Simulation summary

DFT-PBEsol run on Ge2Si9C (space group P3m1), neutral vacancy on the Si sublattice (site 8 of 9), 48-atom cell, from the pure elements finished: formation energy = 1.71 eV
DFT-PBEsol run on ordered LaMg0.75Zn0.25 (space group Im-3m), neutral vacancy on the La sublattice, 32-atom cell, from the pure elements (remark: doubtful: it includes the strain energy of another functional's geometry) finished: formation energy = 2.12 eV
MACE-MPA-0 (machine-learned potential) run on ordered Ge0.5Sn0.5O2 (space group Cmmm), neutral vacancy on the Ge sublattice, 24-atom cell, from the pure elements finished: formation energy = 10.97 eV
PBEsol+D3 run on AlIn3P4 (space group P-43m), neutral Li interstitial, 32-atom cell, from the pure elements (remark: doubtful: it includes the strain energy of another functional's geometry) finished: formation energy = 0.28 eV
DFT-PBEsol run on nickel disilicide (NiSi2) (space group Fm-3m), neutral native Si interstitial, 24-atom cell, Ni-rich finished: formation energy = 4.68 eV
DFT-PBEsol run on NiSbS (space group P213), neutral Sb-on-S antisite, 24-atom cell, from the pure elements finished: formation energy = 1.19 eV
DFT-PBEsol run on HfTiTe4 (space group P-3m1), neutral O interstitial, 24-atom cell, from the pure elements (remark: doubtful: it includes the strain energy of another functional's geometry) finished: formation energy = -2.17 eV
SevenNet-l3i5+D3(BJ) (machine-learned potential) run on ordered In0.5Al0.5N (space group P3m1), neutral Al on the In site, 36-atom cell, from the pure elements finished: formation energy = -3.31 eV